Calculated properties

formula, symmetry, case, method, result, observed
Co3 In1 Sn2, P6/mmm, -, DFT-r2SCAN, density 8.53 g/cm³; energy above competing phases 34 meV/atom; cohesive energy 3.82 eV/atom; states at Fermi level 0.31 per eV per atom, -
As7 Ca5 Ni9, P6̄, -, DFT-r2SCAN, density 5.93 g/cm³; energy above competing phases 50 meV/atom; cohesive energy 4.14 eV/atom; states at Fermi level 0.63 per eV per atom, -
B3 Ni5, Cmcm, -, DFT-r2SCAN, density 7.77 g/cm³; energy above competing phases 88 meV/atom; cohesive energy 5.43 eV/atom; states at Fermi level 0.45 per eV per atom, -
C1 Co1 Ho1, P4₂/mmc, -, DFT-r2SCAN, density 8.74 g/cm³; energy above competing phases -51 meV/atom; states at Fermi level 0.25 per eV per atom, -
Br1 Dy1 O1, R3̄m, -, vdW-DF3-opt2, density 6.95 g/cm³; energy above competing phases 17 meV/atom, -
Nb₂AlC MAX phase, P6₃/mmc, -, r2SCAN+rVV10, density 6.45 g/cm³; energy above competing phases 3 meV/atom; cohesive energy 6.85 eV/atom; states at Fermi level 0.38 per eV per atom, density = 6.34 g/cm³ (polycrystal)
Cr2 Fe1 Li3 O6, C2/m, -, r2SCAN+U, density 4.32 g/cm³; energy above competing phases 9 meV/atom, -
ordered MgTe₀.₅Se₀.₅, R3m, -, r2SCAN+rVV10, density 3.59 g/cm³; energy above competing phases 37 meV/atom; cohesive energy 3.41 eV/atom, -
LiPd4Au4, I4/mmm, -, DFT-r2SCAN, density 14.26 g/cm³; energy above competing phases 7 meV/atom; cohesive energy 3.75 eV/atom; states at Fermi level 0.52 per eV per atom, -
Cu1 Pd1 Se2, Pmna, -, DFT-r2SCAN, density 6.36 g/cm³; energy above competing phases 35 meV/atom; cohesive energy 3.52 eV/atom; states at Fermi level 0.29 per eV per atom, -
Ag, -, no spin, DFT-r2SCAN, density 10.36 g/cm³; cohesive energy 2.87 eV/atom; states at Fermi level 0.259 per eV per atom, "Ag (Fm-3m): cohesive energy = 2.95 eV per atom (0 K); Ag (cubic close-packed, Fm-3m): density = 10.5 g/cm³"
ZnIn2SnAs4, I-42m, -, r2SCAN+rVV10, density 5.58 g/cm³; energy above competing phases 6 meV/atom; cohesive energy 3.13 eV/atom, -
Bi1 Ti3, Cmcm, -, DFT-PBEsol, density 8.12 g/cm³; energy above competing phases 28 meV/atom; states at Fermi level 1.21 per eV per atom, -
ordered Hf₀.₈₇₅Ti₀.₁₂₅SnF₆, Fm3̄m, -, r2SCAN0, density 3.91 g/cm³; energy above competing phases 84 meV/atom, -
S2 Sn1 Ta1, P6₃/mmc, -, DFT-r2SCAN, density 7.19 g/cm³; energy above competing phases 2 meV/atom; cohesive energy 5.23 eV/atom; states at Fermi level 0.25 per eV per atom, "density = 7.31 g/cm³ (density from cell, neutron powder diffraction)"
As1 Co1 Mn1, Pnma, -, DFT-r2SCAN, density 7.87 g/cm³; energy above competing phases 37 meV/atom; cohesive energy 3.90 eV/atom; states at Fermi level 0.26 per eV per atom, -
Ca4 Mn1 O5, I4/m, -, r2SCAN+U, density 3.72 g/cm³; energy above competing phases 16 meV/atom, -
2H-WTe₂, -, -, r2SCAN+D4, density 9.38 g/cm³; energy above competing phases 31 meV/atom, "WTe2 (orthorhombic, Pmn21): density = 9.43 g/cm³ (298 K)"
Cu8 O16 Sr7 Zn1, Cm, -, r2SCAN+U, density 5.75 g/cm³; energy above competing phases 64 meV/atom, -
S3 Sb4 Sc8, C2/m, -, DFT-r2SCAN, density 4.54 g/cm³; energy above competing phases 193 meV/atom; cohesive energy 4.70 eV/atom; states at Fermi level 0.58 per eV per atom, -
Fe1 Mn1 Sn4, I422, -, DFT-r2SCAN, density 8.10 g/cm³; energy above competing phases 88 meV/atom; cohesive energy 3.42 eV/atom; states at Fermi level 0.46 per eV per atom, -
Cu, -, -, DFT-r2SCAN, density 9.25 g/cm³; energy above competing phases -2 meV/atom; cohesive energy 3.89 eV/atom; states at Fermi level 0.28 per eV per atom, "density = 8.9 g/cm³ (300 K), cohesive energy = 337.6 kJ/mol (fcc, heat of sublimation at 298 K)"
Bi2 Cu1 O4, P4/ncc, -, DFT-r2SCAN, density 8.58 g/cm³; energy above competing phases -25 meV/atom; cohesive energy 3.99 eV/atom, "density = 8.64 g/cm³ (kusachiite, X-ray density)"
Br6 Cs1 U1, R3̄, -, r2SCAN+rVV10, density 4.97 g/cm³; energy above competing phases -55 meV/atom; cohesive energy 3.62 eV/atom, -